Simulation summary

crystal, symmetry, system, theory, remark, result, observed
Cu3Au-type MnNi3, -, "point defect Ge(Ni), 1 in 24", hybrid DFT (HSE06), doubtful, M_tot per cell 47.17 Bohr magnetons, -
MnCu2Ga, #225, "point defect Cr(Mn), 1 in 8", DFT (PBEsol), -, density of states N(E) averaged over approximately EF ± 0.4 eV 0.373 states/eV per atom; near-EF spin polarization -3.91 %; M_tot per cell 27.52 Bohr magnetons; largest atomic spin magnetic moment 3.421 Bohr magnetons, -
CaMnRuSi2, #119, "point defect Ga(Si), 1 in 10", DFT (r2SCAN), -, energy of substitution 0.8 eV, -
Cd6STe5, C222, "Sb substituting for Te (site 1 of 3), 1 in 20", MS1, doubtful: it includes the strain energy of another functional's geometry, energy of substitution 1.7 eV, -
vacancy-ordered double perovskite Cs2SnBr6, Fm-3m, "(111) surface, 18.7 Å film", r²SCAN+D3(BJ), -, electron affinity χ 4.6 eV, -
Pb6S2SeTe3, #5, "neutral point defect Te(i), 36-atom cell", DFT-LDA, -, calculated max. energy gap near EF 0.419 eV; calculated electronic gap between occupied and empty levels 0.419 eV, -
(11-20) Ti2V2C3N surface, #166, 7.4 Å film, DFT (r2SCAN), -, γ_surf 3.3 J/m², -
AuSnAs, -, "film with its surfaces parallel to the (11-20) planes, about 8 Å thick (on the ordered crystal's own axes), with Li for the outermost Au", DFT (PBEsol), -, density of states N(E) averaged over approximately EF ± 0.2 eV 0.361 states/eV per atom, -
CdTe (cadmium telluride), #62, "(100) face, 14.1 Å film", DFT (r2SCAN), -, electron affinity χ 4.9 eV, "CdTe (zinc blende, F-43m): electron affinity 4.28 eV (300 K)"
Fe3Co4Pt, #139, -, HSEsol, -, density of states N(E) averaged over approximately EF ± 0.4 eV 0.377 states/eV per atom; near-EF spin polarization -42.09 %; largest atomic spin magnetic moment 3.414 Bohr magnetons, -
(010) Al5P2As2Sb surface, #8, 8.0 Å film, DFT (r2SCAN), -, ionization potential 5.6 eV, -
Ta2W3Al6, #38, -, DFT (r2SCAN), -, calculated energy gap 0.0 eV, -
(101) NbRu3Ge2 surface, #123, 5.7 Å film, optB88-vdW, -, density of states N(E) averaged over approximately EF ± 0.2 eV 0.764 states/eV per atom, -
MgRh2, -, "film with its surfaces parallel to the (10-10) planes, about 13 Å thick, with Cd for the outermost Mg", HSE12s, -, calculated energy gap 0.0 eV, -
(110) FrGaSSe surface, #2, 10.6 Å film, DFT (r2SCAN), -, γ_surf 0.3 J/m², -
BaHBr2, P2/m, "Sr substituting for Ba (10-fold site), 1 in 8", DFT (PBEsol), -, "lattice parameter a 5.334 Å; unit-cell parameter b 5.382 Å; c lattice constant 7.604 Å; doped-site bond distance d_avg, averaged over the 10 nearest neighbours 3.284 Å; relative change in volume per atom -1.368 %", -